{"compound": "monoclinic Hg₂AlBr₅", "space_group": "P2₁, #4", "method": "r2SCAN+rVV10", "shear modulus of elasticity [GPa]": 5, "Young modulus [GPa]": 13}
{"compound": "tetragonal Ba₂Nd₂Hg₂H", "space_group": "I4̄, #82", "method": "r2SCAN+rVV10", "shear modulus of elasticity [GPa]": 15, "Young modulus [GPa]": 40}
{"compound": "orthorhombic ordered CsPt₂Ge₁.₅Si₀.₅", "space_group": "Pnma, #62", "method": "r2SCAN meta-GGA", "shear modulus of elasticity [GPa]": 22, "Young modulus [GPa]": 55}
{"compound": "rhombohedral Li₃Ta₈Ir₈Al₃Sn₃Ge₂", "space_group": "R3m, #160", "method": "r2SCAN meta-GGA", "shear modulus of elasticity [GPa]": 93, "Young modulus [GPa]": 241}
{"compound": "PtSnSi", "space_group": "F-43m", "method": "r2SCAN meta-GGA", "shear modulus of elasticity [GPa]": 19, "Young modulus [GPa]": 55}
{"compound": "YPd4AgHg", "space_group": "Cmmm", "method": "r2SCAN meta-GGA", "shear modulus of elasticity [GPa]": 45, "Young modulus [GPa]": 122}
{"compound": "hexagonal CsTa₁₆C₈P₄Se₈", "space_group": "P6̄m2, #187", "method": "r2SCAN meta-GGA", "shear modulus of elasticity [GPa]": 32, "Young modulus [GPa]": 82}
{"compound": "orthorhombic Ca₂Cu₂Zn", "space_group": "Immm, #71", "method": "DFT (PBEsol)", "shear modulus of elasticity [GPa]": 18, "Young modulus [GPa]": 48}
{"compound": "monoclinic ordered Sn₀.₅Ge₀.₅Te", "space_group": "P2₁/c, #14", "method": "r2SCAN+rVV10", "shear modulus of elasticity [GPa]": 15, "Young modulus [GPa]": 38}
{"compound": "monoclinic Mn₃Nb₈O₁₆", "space_group": "Cm, #8", "method": "r2SCAN meta-GGA", "shear modulus of elasticity [GPa]": 59, "Young modulus [GPa]": 155}
{"compound": "CaTa2F12", "space_group": "R-3", "method": "r2SCAN+rVV10", "shear modulus of elasticity [GPa]": 12, "Young modulus [GPa]": 29}
{"compound": "tetragonal TcAl", "space_group": "P4/mmm, #123", "method": "r2SCAN meta-GGA", "shear modulus of elasticity [GPa]": 86, "Young modulus [GPa]": 222}
{"compound": "triclinic Ni₁₉FeO₂₀", "space_group": "P1̄, #2", "method": "r2SCAN+U", "shear modulus of elasticity [GPa]": 94, "Young modulus [GPa]": 246}
{"compound": "Mg2Pt4Si", "space_group": "P4/mmm", "method": "r2SCAN meta-GGA", "shear modulus of elasticity [GPa]": 70, "Young modulus [GPa]": 184}
{"compound": "SrZrGeO5", "space_group": "C2/c", "method": "r2SCAN meta-GGA", "shear modulus of elasticity [GPa]": 47, "Young modulus [GPa]": 122}
{"compound": "orthorhombic CaB₂O₄ (calcium metaborate)", "space_group": "Pbcn, #60", "method": "DFT (PBEsol)", "shear modulus of elasticity [GPa]": 38, "Young modulus [GPa]": 97}
{"compound": "orthorhombic ZnSeO₃ (zinc selenite)", "space_group": "Pnma, #62", "method": "r2SCAN meta-GGA", "shear modulus of elasticity [GPa]": 46, "Young modulus [GPa]": 120}
{"compound": "tetragonal HgBeF₄", "space_group": "I4₁/a, #88", "method": "r2SCAN meta-GGA", "shear modulus of elasticity [GPa]": 29, "Young modulus [GPa]": 78}
{"compound": "orthorhombic SrSiO₃ (strontium metasilicate)", "space_group": "Cmcm, #63", "method": "r2SCAN+rVV10", "shear modulus of elasticity [GPa]": 46, "Young modulus [GPa]": 116}
{"compound": "CsCl-type ScRu", "method": "r2SCAN meta-GGA", "shear modulus of elasticity [GPa]": 57, "Young modulus [GPa]": 153, "experimental value": "Young's modulus 155 GPa (B2)"}
{"compound": "rhombohedral Ru₄Si₇", "space_group": "R3, #146", "method": "r2SCAN meta-GGA", "shear modulus of elasticity [GPa]": 47, "Young modulus [GPa]": 130}
{"compound": "monoclinic Bi₂Pt₂AuTe₄", "space_group": "C2/m, #12", "method": "r2SCAN+D4", "shear modulus of elasticity [GPa]": 25, "Young modulus [GPa]": 64}
{"compound": "hexagonal Ca₃Zr₂Bi₃", "space_group": "P6₃/mcm, #193", "method": "r2SCAN+rVV10", "shear modulus of elasticity [GPa]": 31, "Young modulus [GPa]": 78}
{"compound": "BiO(AsO4)", "space_group": "C2/c", "method": "r2SCAN+rVV10", "shear modulus of elasticity [GPa]": 27, "Young modulus [GPa]": 71}
{"compound": "orthorhombic LaIrSe₃", "space_group": "Pnma, #62", "method": "r2SCAN meta-GGA", "shear modulus of elasticity [GPa]": 42, "Young modulus [GPa]": 108}
{"compound": "orthorhombic Pb₂SbF₇", "space_group": "Fmm2, #42", "method": "r2SCAN meta-GGA", "shear modulus of elasticity [GPa]": 21, "Young modulus [GPa]": 55}
{"compound": "Ra6AgS5", "space_group": "P21/m", "method": "r2SCAN+rVV10", "shear modulus of elasticity [GPa]": 16, "Young modulus [GPa]": 42}
{"compound": "Ti2SnO6", "space_group": "Imma", "method": "r2SCAN+U", "shear modulus of elasticity [GPa]": 55, "Young modulus [GPa]": 149}
{"compound": "MgRh3Ga2", "space_group": "P-3m1", "method": "r2SCAN meta-GGA", "shear modulus of elasticity [GPa]": 95, "Young modulus [GPa]": 243}
{"compound": "NaSc6RuI12", "space_group": "R3", "method": "r2SCAN+rVV10", "shear modulus of elasticity [GPa]": 12, "Young modulus [GPa]": 28}
{"compound": "cubic NaCu₆Ta₈O₂₄", "space_group": "Pm3̄, #200", "method": "r2SCAN meta-GGA", "shear modulus of elasticity [GPa]": 92, "Young modulus [GPa]": 241}
{"compound": "trigonal BiCoTeO₆", "space_group": "P3̄1c, #163", "method": "r2SCAN meta-GGA", "shear modulus of elasticity [GPa]": 76, "Young modulus [GPa]": 197}